According to r²SCAN molecular dynamics, the recoil ejection of SiCl3 from the surface of H-passivated Si(111) (initially one H per top-layer Si) with HCl added at a coverage of 5.2 nm⁻² (kick along the outward normal to the group SiCl3 as a whole, which has 1 Si-Si bond to the surface and whose Si lies 1.72 Å below the highest atom, 1.15 nm² cell at 0 K, one trajectory after a recoil of 6.102 eV) has a vertical displacement of SiCl3 at 185.59 fs of 3.51 Å.